{"formula": "GeBiInS₄", "sg": "I4̄m2", "xc": "DFT (PBEsol)", "D(E) averaged from about 0.2 eV below to about 0.2 eV above E_F [states/eV per atom]": 0.140}
{"formula": "Si₄Ge₃", "sg": "C2/m", "xc": "revPBE", "D(E) averaged from about 0.2 eV below to about 0.2 eV above E_F [states/eV per atom]": 0.333}